First-principles data

Within DD-RSH-CAM, BrNa<sub>6</sub>O<sub>5</sub>P (space group #216) is found to have a calculated smallest valence-to-conduction band gap at the same k-point of 6.307 eV.